Calculated properties

1. B on Si's site near the interface of SiO2 on Si(001) (model 2), at a depth of 8.0 Å in the Si from interface 1: DFT-HSE06 (remark: one site in one model; shallow levels aren't counted) single stable charge state over the full range of EF in the Si gap -1 e
2. interstitial O near the interfaces of the HfO2/SiO2 stack on Si(001), 2.0 Å into the amorphous SiO2 from interface 2, the first interface of SiO2 with HfO2, bonded to 1 Hf + 1 Si at charge -2: DFT-r2SCAN (remark: one site in one model; shallow levels aren't counted) single stable charge state over the full range of EF in the Si gap -2 e